Computed values

Within SOGGA, NiCo2Fe5 (Cmm2) (-1% uniaxial strain along [100]) is found to have a magnetic moment of 2.01 μB per atom.

Within r2SCAN+D3(BJ)-ATM, C8H10FNO (P-1) is found to have a mean atomic volume of 8.5 Å³/atom.